Task: estimate the r2SCAN-D4//ωB97X-D3(BJ) result for the gas-phase dissociation MnMe(CO) → Mn(CO) + CH3 (remark: not checked against measurements; a structure keeps a stray imaginary mode; a ligand is only loosely held, with no true bond).
Answer: BDE at 0 K 2.83 eV

Task: estimate the PBE0-D3(BJ)//ωB97X-D3(BJ) result for the gas-phase dissociation Mo(NtBu)Me2 → MoMe2 + NtBu (remark: not checked against measurements).
Answer: BDE at 0 K 4.32 eV